r2SCAN + spin-orbit coupling gives BaPtAs2 (Cmcm) (r2SCAN-relaxed structure, c < a < b) a product of bulk resistivity and electron mean free path for current along a, with constant mean free path of 19.8 ×10⁻¹⁶ Ω m², a product of bulk resistivity and electron mean free path for current along b, with constant mean free path of 58.8 ×10⁻¹⁶ Ω m², a product of bulk resistivity and electron mean free path for current along c, with constant mean free path of 17.6 ×10⁻¹⁶ Ω m² and a ρλ (constant λ, from direction-averaged σ) of 24.1 ×10⁻¹⁶ Ω m². optB88-vdW//rev-vdW-DF2 gives Me-amd adsorbed on Al/Ni-terminated NiAl(110) precovered with 5.3 Al(CH3) per nm² (0.94 nm² cell, Me-amd: N,N'-dimethylacetamidinate) (remark: the same calculation in rev-vdW-DF2 missed its lab check on clean surfaces; an adsorbed state may be short-lived) a formation energy relative to CH4(g), NH3(g) and H2(g) of 3.98 eV and an E_ads − E_ads(clean surface), positive if weaker of 1.00 eV. rev-vdW-DF2//r2SCAN+rVV10 predicts that the etch step (*N)3Si(NH2) + HF(g) + H2O(g) → (*N)3SiF + H2O(g) + NH3(g) (HF replacing NH2, with H2O as the proton's relay) on amorphous Si3N4 with 4.3 NH2 and 4.3 NH per nm² (at the Si that starts bonded to N at 1.73, N at 1.73, N at 1.79 and N at 1.79 Å, whose 1.73 Å bond breaks, 1.16 nm² cell) (remark: r2SCAN+rVV10 missed its lab check on barriers; a higher saddle may lie on the way; its edge-sharing tetrahedra may be unusually reactive; one patch of a glass that a learned potential made; one site of one small amorphous model; the saddle covers only a later part of the step; the saddle covers only part of the step; the surface is metastable, as it has a lower form) has a reverse barrier height measured from the adsorbed product state of 1.38 eV. r2SCAN on r2SCAN+rVV10 geometries predicts that a slab model of the orthorhombic Pca21 HfO2 (100) surface (free-standing, 6 cation layers) (polar axis along c, 1×2 supercell, clean surfaces, 2 Y substituting for Hf in the second cation layer, 1 O vacancy, both per 51 Å² supercell) (remark: the same calculation in r2SCAN+rVV10 missed its lab check; the doped film is only metastable with the dopants in the middle) has an yttrium segregation energy with respect to the slab center (negative values favor segregation) of -0.178 eV per Y. rev-vdW-DF2 gives the elementary step Al(CH3)F* → AlF* + CH3* on CoAl(110) with mixed Al/Co termination an Al-C bond length in the transition state (breaking bond) of 2.31 Å, a ν‡ (magnitude of the imaginary frequency, fixed slab) of 56 1/cm, a Q_ads^TS (Bader, net) of 0.51 e and a zero-point vibrational energy correction to the forward reaction barrier of -0.01 eV. HSE06 on r2SCAN geometries gives an O atom (bonded to 2 Ga and 2 Zn; 2.63 Å from the defect) at an O vacancy (charge 0; the missing O was bonded to 3 Ga; nearest metals Ga at 1.6 Å, Ga at 1.7 Å, Ga at 2.4 Å, Ga at 2.8 Å and Zn at 3.1 Å) in amorphous gallium zinc oxide with an atomic Ga:Zn ratio of 2:1 (remark: such values missed their lab check; a learned potential made the glass; includes a lasting rearrangement of the glass) a ¹⁷O C_Q of 3.42 MHz. r2SCAN predicts that the antipolar Pbca phase of HfO2 with 12.5% of the cations replaced by Gd, another 6.25% by Ti and 3.12% of the O atoms removed for charge compensation (zero stress, one Hf26Gd4Ti2O62 special quasirandom structure (SQS)) (remark: not checked against measurements) has a smallest pseudocubic lattice constant of 5.047 Å, a bpc (apc ≤ bpc ≤ cpc) of 5.127 Å and a maximum pseudocubic lattice parameter of 5.241 Å. r2SCAN+rVV10 predicts that the reaction O-H* + HfCpCl3 → O-Hf(C5H5)Cl2* + HCl (HfCpCl3 = trichloro(cyclopentadienyl)hafnium) on amorphous SiO2 with 4.1 OH/nm² (surface cell area 1.45 nm²) (remark: one patch of a glass that a learned potential made; the slab has a lower form) has a dTS(H–Cl) of the bond formed in the reaction of 1.41 Å, a dTS(Hf–O) of the bond formed in the reaction of 2.04 Å, an O–H separation at the saddle point for the bond that breaks of 1.41 Å, a Hf–Cl separation at the saddle point for the bond that breaks of 2.85 Å, a lower limit on the imaginary-mode wavenumber at the TS of 234 1/cm and a zero-point energy of the transition state less that of the separated reactants of -0.08 eV.